YAg2 (I4/mmm), +1.5% shear strain between [110] and [001]
functional: MACE-MPA-0 (machine-learned potential)
remark: without LO-TO splitting
maximum zone-center phonon frequency (no LO-TO splitting): 149 cm-1